Simulation summary

| Formula | Space group | Case | Theory | Remark | Result |
|---|---|---|---|---|---|
| β-Ga$_2$O$_3$ | C2/m | O–O defect pair (O$_\text{i}$–O$_\text{i}$), charge -1, spin 1/2, about Ci symmetry, nucleus: O with 1 O at 1.30 Å and 1 Ga at 1.97 Å, part of the defect and with the most spin, mean of 2 alike | DFT-HSE06 | this charge is never the stable one; the sign means little, as η is near 1 | quadrupole coupling eQVzz/h of ¹⁷O -14.3 MHz; field-gradient asymmetry η 0.94 |
| monoclinic HfO2 | P21/c | Mn on Hf's site, charge +2, spin 5/2, about C1 symmetry, nucleus: O with 3 Hf at 2.05 to 2.12 Å, 5.23 Å from the atom with the most spin | r2SCAN on HSE06 geometries | - | quadrupole coupling eQVzz/h of ¹⁷O -1.07 MHz; net spin on the atom (in its Voronoi cell) 0.109 electrons |
| InGaZnO4 | P2/m | Al on Zn's site next to N on O's site, Ga and Zn ordered in rows, charge +1, spin 1/2, on the O site with 2 Ga and 2 Zn at a mean 2.03 Å, about Cs symmetry, nucleus: O with 1 Al at 1.84 Å and 3 In at 2.22 to 2.23 Å, 2.7 Å from the atom with the most spin | r2SCAN on HSE06 geometries | - | quadrupole coupling eQVzz/h of ¹⁷O 0.19 MHz; net spin on the atom (in its Voronoi cell) 0.038 electrons |
| alpha-quartz O$_2$Si | P3$_2$21 | Sc incorporated on the Si sublattice (Sc$_\text{Si}$), charge +1, spin 1, about C1 symmetry, nucleus: O with 1 Si at 1.66 Å, with the most spin | r2SCAN on HSE06 geometries | a lower, rearranged state exists | quadrupole coupling eQVzz/h of ¹⁷O -14.6 MHz; net spin on the atom (in its Voronoi cell) 0.963 electrons |
| baddeleyite (O$_2$Zr) | - | N incorporated on the O sublattice (N$_\text{O}$), charge +2, spin 1/2, on the O site with 3 Zr at a mean 2.09 Å, about C1 symmetry, nucleus: O with 3 Zr at 2.06 to 2.13 Å, 2.72 Å from the atom with the most spin | r2SCAN on HSE06 geometries | - | quadrupole coupling eQVzz/h of ¹⁷O -0.77 MHz; net spin on the atom (in its Voronoi cell) 0.029 electrons |
| HfZrO4 | Pc | C on O's site, polar orthorhombic phase, Hf and Zr in alternate (001) planes, charge +3, spin 1/2, on the O site with 2 Hf and 2 Zr at a mean 2.19 Å, about C1 symmetry, nucleus: O with 2 Zr at 2.12 to 2.30 Å and 2 Hf at 2.12 to 2.33 Å, 2.76 Å from the atom with the most spin | PBEsol on HSE06 geometries | the sign means little, as η is near 1 | quadrupole coupling eQVzz/h of ¹⁷O 0.77 MHz |
| alpha-Al2O3 | R-3c | C on Al's site next to interstitial H, charge -1, spin 1/2, about C1 symmetry, nucleus: O with 1 C at 1.42 Å and 3 Al at 1.93 to 2.02 Å, 1.42 Å from the atom with the most spin | r2SCAN on HSE06 geometries | this charge is never the stable one | quadrupole coupling eQVzz/h of ¹⁷O -7.75 MHz; net spin on the atom (in its Voronoi cell) 0.059 electrons |
| rutile O$_2$Ti | P4$_2$/mnm | vacancy on the Ti sublattice (V$_\text{Ti}$), charge -3, spin 1/2, about C1 symmetry, nucleus: O with 3 Ti at 1.93 to 2.01 Å, 2.66 Å from the atom with the most spin | r2SCAN on HSE06 geometries | this charge is never the stable one; the sign means little, as η is near 1 | quadrupole coupling eQVzz/h of ¹⁷O 1.23 MHz |
| zircon-type HfO$_4$Si | - | B incorporated on the Si sublattice (B$_\text{Si}$), charge +1, spin 1, about C2v symmetry, nucleus: O with 1 B at 1.41 Å and 2 Hf at 2.17 to 2.28 Å, 2.46 Å from the atom with the most spin, mean of 2 alike | r2SCAN on HSE06 geometries | a lower, rearranged state exists | quadrupole coupling eQVzz/h of ¹⁷O -3.43 MHz; net spin on the atom (in its Voronoi cell) 0.142 electrons |
| hexagonal La$_2$O$_3$ | - | N–vacancy defect pair (N$_\text{O}$–V$_\text{La}$), charge +1, spin 1/2, on the O site with 4 La at a mean 2.39 Å, about C1 symmetry, nucleus: O with 1 N at 1.36 Å and 3 La at 2.59 to 2.67 Å, 1.36 Å from the atom with the most spin | r2SCAN on HSE06 geometries | - | quadrupole coupling eQVzz/h of ¹⁷O -11.3 MHz; net spin on the atom (in its Voronoi cell) 0.165 electrons |
| sinoite (N$_2$OSi$_2$) | - | nitrogen–silicon divacancy (V$_\text{N}$–V$_\text{Si}$), charge 0, spin 1/2, about C1 symmetry, nucleus: O with 2 Si at 1.62 to 1.63 Å, 2.67 Å from the atom with the most spin | r2SCAN on HSE06 geometries | - | quadrupole coupling eQVzz/h of ¹⁷O -4.87 MHz; net spin on the atom (in its Voronoi cell) 0.039 electrons |